Computed values

PBEsol, at 300 K with vibrations predicts that OsCo3Sb12 (space group R-3) has a PBEsol volume at room temperature including vibrational effects of 23.51 Å3/atom.
DFT (r2SCAN) gives Li2Hg2Te3 (space group Imm2) an average volume per atom of 30.2 Å3/atom.